amorphous InGaZnO4 (cooled at 270 K/ps), O atom (bonded to 2 In and 1 Ga; 3.42 Å from the defect) at an O vacancy (charge 0; the missing O was bonded to 1 In, 1 Ga and 1 Zn; nearest metals Ga at 1.6 Å, In at 2.4 Å, Zn at 2.5 Å, Zn at 2.8 Å and In at 3.0 Å) / HSE06 on r2SCAN geometries (remark: such values missed their lab check; a learned potential made the glass; it may ionize in a larger cell) / ¹⁷O quadrupolar coupling constant C_Q 5.71 MHz
amorphous Ga2O3, O atom (bonded to 3 Ga; 2.88 Å from the defect) at interstitial H (charge -1; as H on metal; nearest metals Ga at 1.5 Å, Ga at 3.0 Å, Ga at 3.1 Å, Ga at 3.1 Å and Ga at 3.2 Å) / LAK on r2SCAN geometries (remark: such values missed their lab check; a learned potential made the glass; usually not the lowest form at this charge) / ¹⁷O quadrupolar coupling constant C_Q 6.27 MHz
amorphous InGaZnO_x (In/Ga/Zn molar ratio 3/1/2), O atom (bonded to 4 In at 2.11 to 2.36 Å), defect-free, quenched sample 6 / LAK on r2SCAN geometries (remark: such values missed their lab check; a learned potential made the glass) / ¹⁷O quadrupolar coupling constant C_Q 1.38 MHz
amorphous In-Ga oxide (In:Ga = 1:1), O atom (bonded to 4 In; 3.99 Å from the defect) at interstitial H (charge -1; as H on metal; nearest metals In at 1.9 Å, In at 2.3 Å, In at 2.7 Å, In at 3.2 Å and Ga at 3.4 Å) / HSE06 on r2SCAN geometries (remark: such values missed their lab check; a learned potential made the glass; usually not the lowest form at this charge) / ¹⁷O quadrupolar coupling constant C_Q -2.43 MHz
amorphous In-Zn oxide (In:Zn = 1:1), O atom (bonded to 4 In; 3.21 Å from the defect) at interstitial H (charge -1; as a hydroxyl; nearest metals In at 2.6 Å, In at 2.6 Å, Zn at 2.7 Å, In at 2.7 Å and Zn at 2.7 Å) / LAK on r2SCAN geometries (remark: such values missed their lab check; a learned potential made the glass; the structure isn't a minimum in HSE06; it may ionize in a larger cell; metals trap two of the electrons, and in HSE06 such forms are almost never as stable as charge +1; includes a lasting rearrangement of the glass) / ¹⁷O quadrupolar coupling constant C_Q -1.74 MHz
amorphous InGaZnO_x (In/Ga/Zn molar ratio 1/2/1), O atom (bonded to 2 Ga and 2 Zn; to 2 Ga and 1 Zn without the defect; 3.64 Å from the defect) at an O vacancy holding one H (charge -1; as H on metal; the missing O was bonded to 1 In, 1 Ga and 1 Zn; nearest metals In at 2.0 Å, Zn at 2.1 Å, Ga at 2.6 Å, Ga at 3.2 Å and Zn at 3.5 Å) / r2SCAN meta-GGA (remark: such values missed their lab check; a learned potential made the glass; metals trap two of the electrons, and in HSE06 such forms are almost never as stable as charge +1; includes a lasting rearrangement of the glass) / ¹⁷O quadrupolar coupling constant C_Q -2.53 MHz / η$_Q$ 0.35
amorphous InGaZnO_x (In/Ga/Zn molar ratio 1/1/4), O atom (bonded to 2 In and 2 Zn at 1.96 to 2.20 Å), defect-free, quenched sample 4 / HSE06 on r2SCAN geometries (remark: such values missed their lab check; a learned potential made the glass; the sign means little, as η is near 1) / ¹⁷O quadrupolar coupling constant C_Q -2.62 MHz
amorphous oxide of In and Zn in the atomic ratio 1:3, O atom (bonded to 1 In and 3 Zn at 1.99 to 2.25 Å), defect-free, quenched sample 3 / HSE06 on r2SCAN geometries (remark: such values missed their lab check; a learned potential made the glass) / ¹⁷O quadrupolar coupling constant C_Q 1.69 MHz
amorphous oxide of Ga and Zn in the atomic ratio 5:1, O atom (bonded to 3 Ga; 3.90 Å from the defect) at an O vacancy (charge +2; the missing O was bonded to 4 Ga; nearest metals Ga at 1.9 Å, Ga at 2.1 Å, Ga at 2.2 Å, Ga at 2.4 Å and Ga at 3.6 Å) / HSE06 on r2SCAN geometries (remark: such values missed their lab check; a learned potential made the glass) / ¹⁷O quadrupolar coupling constant C_Q 6.05 MHz
amorphous InGaZnO_x (In/Ga/Zn molar ratio 4/1/1), O atom (bonded to 3 In and 1 Zn; 3.15 Å from the defect) at an O vacancy (charge +2; the missing O was bonded to 4 In; nearest metals In at 2.3 Å, In at 2.3 Å, In at 2.5 Å, In at 2.6 Å and Ga at 3.7 Å) / r2SCAN meta-GGA (remark: such values missed their lab check; a learned potential made the glass) / ¹⁷O quadrupolar coupling constant C_Q 2.71 MHz / η$_Q$ 0.83
amorphous In-Ga-Zn oxide (In:Ga:Zn = 5:1:3), O atom (bonded to 3 In and 1 Zn at 2.02 to 2.20 Å), defect-free, quenched sample 3 / r2SCAN meta-GGA (remark: such values missed their lab check; a learned potential made the glass) / ¹⁷O quadrupolar coupling constant C_Q 2.82 MHz / η$_Q$ 0.26
amorphous InGaZnO_x (In/Ga/Zn molar ratio 1/1/2), O atom (of a hydroxyl; neighbours Zn at 2.05 Å (which has 5 O), Zn at 2.06 Å (4 O), In at 2.37 Å (5 O); H at 0.966 Å; 0.97 Å from the defect) at interstitial H (charge +1; as a hydroxyl; nearest metals Zn at 2.5 Å, Zn at 2.6 Å, In at 2.8 Å, Zn at 2.8 Å and Zn at 2.9 Å) / HSE06 on r2SCAN geometries (remark: such values missed their lab check; a learned potential made the glass) / ¹⁷O quadrupolar coupling constant C_Q -6.81 MHz / η$_Q$ 0.25
amorphous oxide of Ga and Zn in the atomic ratio 1:2, O atom (bonded to 4 Zn; 3.94 Å from the defect) at an O vacancy holding one H (charge -1; as H on metal; the missing O was bonded to 2 Ga and 1 Zn; nearest metals Zn at 1.6 Å, Ga at 1.8 Å, Zn at 3.0 Å, Ga at 3.2 Å and Zn at 3.3 Å) / r2SCAN meta-GGA (remark: such values missed their lab check; a learned potential made the glass; metals trap two of the electrons, and in HSE06 such forms are almost never as stable as charge +1) / ¹⁷O quadrupolar coupling constant C_Q -2.24 MHz / η$_Q$ 0.86
amorphous InGaZnO_x (In/Ga/Zn molar ratio 3/2/1), O atom (bonded to 1 In, 1 Ga and 1 Zn at 1.80 to 2.11 Å) (the higher in coupling of 2 such), defect-free, quenched sample 2 / r2SCAN with semicore states (remark: such values missed their lab check; a learned potential made the glass) / ¹⁷O quadrupolar coupling constant C_Q 4.70 MHz
amorphous InGaZnO_x (In/Ga/Zn molar ratio 5/1/6), O atom (bonded to 4 Zn at 1.98 to 2.12 Å), defect-free, quenched sample 3 / r2SCAN with semicore states (remark: such values missed their lab check; a learned potential made the glass) / ¹⁷O quadrupolar coupling constant C_Q 3.67 MHz
amorphous InGaZnO_x (In/Ga/Zn molar ratio 1/3/2), O atom (bonded to 1 In, 1 Ga and 1 Zn; 2.38 Å from the defect) at an O vacancy holding one H (charge -1; as H on metal; the missing O was bonded to 1 In, 1 Ga and 2 Zn; nearest metals Zn at 1.4 Å, Ga at 1.6 Å, Zn at 2.3 Å, In at 2.4 Å and Ga at 3.4 Å) / HSE06 on r2SCAN geometries (remark: such values missed their lab check; a learned potential made the glass; it may ionize in a larger cell; metals trap two of the electrons, and in HSE06 such forms are almost never as stable as charge +1) / ¹⁷O quadrupolar coupling constant C_Q 6.01 MHz
amorphous In-Ga-Zn oxide (In:Ga:Zn = 2:1:1), O atom (bonded to 1 In, 1 Ga and 1 Zn at 1.82 to 2.14 Å), defect-free, quenched sample 5 / r2SCAN meta-GGA (remark: such values missed their lab check; a learned potential made the glass) / ¹⁷O quadrupolar coupling constant C_Q 4.44 MHz / η$_Q$ 0.89
amorphous InGaZnO_x (In/Ga/Zn molar ratio 2/3/1), O atom (bonded to 3 In at 2.05 to 2.16 Å), defect-free, quenched sample 2 / r2SCAN meta-GGA (remark: such values missed their lab check; a learned potential made the glass) / ¹⁷O quadrupolar coupling constant C_Q 5.85 MHz / η$_Q$ 0.02
amorphous oxide of In and Ga in the atomic ratio 1:5, O atom (bonded to 3 Ga; to 4 Ga without the defect; 3.15 Å from the defect) at an O vacancy holding two H (charge 0; as two H on metals; the missing O was bonded to 1 In and 3 Ga; nearest metals Ga at 2.1 Å, Ga at 2.1 Å, In at 2.3 Å, Ga at 2.8 Å and In at 3.5 Å) / LAK on r2SCAN geometries (remark: such values missed their lab check; a learned potential made the glass) / ¹⁷O quadrupolar coupling constant C_Q 4.35 MHz
In$_2$O$_3$ (amorphous), O atom (bonded to 3 In; to 4 In without the defect; 3.65 Å from the defect) at an O vacancy (charge 0; the missing O was bonded to 3 In; nearest metals In at 1.5 Å, In at 2.0 Å, In at 2.3 Å, In at 3.4 Å and In at 3.6 Å) / r2SCAN meta-GGA (remark: such values missed their lab check; a learned potential made the glass; it may ionize in a larger cell) / ¹⁷O quadrupolar coupling constant C_Q 3.85 MHz / η$_Q$ 0.38